- low-density amorphous structure of InGaZnO4 at 5.53 grams per cubic centimetre, Zn atom (bonded to 5 O; to 4 O without the defect; 2.41 Å from the defect) at interstitial H (charge -1; as a hydroxyl; nearest metals Zn at 2.4 Å, Ga at 2.5 Å, In at 2.5 Å, In at 2.8 Å and Ga at 3.2 Å): r2SCAN meta-GGA (remark: such values missed their lab check; a learned potential made the glass; metals trap two of the electrons, and in HSE06 such forms are almost never as stable as charge +1; includes a lasting rearrangement of the glass) ⁶⁷Zn NMR quadrupolar coupling parameter C_Q -18.0 MHz, electric field gradient asymmetry parameter 0.73